- yttrium monosilicide (space group Cmcm), V_YV_Si: r2SCAN meta-GGA (remark: not checked against measurements; a lower path may exist; uses lower magnetic states in which it wasn't relaxed) activation volume of migration along the c axis -3.2 Å3, Vineyard prefactor of the jump rate, c-axis hop 34 THz, modulus of the saddle-point imaginary phonon frequency for c-axis migration 1.6 THz
- dizirconium silicide (space group I4/mcm), V_Zr center: r2SCAN meta-GGA (remark: not checked against measurements; uses lower magnetic states in which it wasn't relaxed) activation volume of migration along the c axis 2.2 Å3, Vineyard prefactor of the jump rate, c-axis hop 12 THz, modulus of the saddle-point imaginary phonon frequency for c-axis migration 3.3 THz
- rhodium aluminide (space group Pm-3m), Alᵢ center: r2SCAN meta-GGA (remark: not checked against measurements; a lower path may exist) volume of migration 0.3 Å3, harmonic transition state theory (hTST) attempt frequency 4.6 THz, magnitude of the imaginary frequency at the saddle point 2.2 THz
- AlCu₃ (space group Pmmn), V_Al center, with b the longer of the a and b axes: r2SCAN meta-GGA (remark: not checked against measurements; its lowest form is Cu vacancy plus Cu on Al's site) activation volume of migration along the c axis 17.6 Å3, Vineyard prefactor of the jump rate, c-axis hop 11 THz, modulus of the saddle-point imaginary phonon frequency for c-axis migration 4.2 THz
- Al2Y (space group Fd-3m), Al on Y's site paired with one Y vacancy: r2SCAN meta-GGA (remark: not checked against measurements) volume of migration 2.8 Å3, harmonic transition state theory (hTST) attempt frequency 20 THz, magnitude of the imaginary frequency at the saddle point 2.9 THz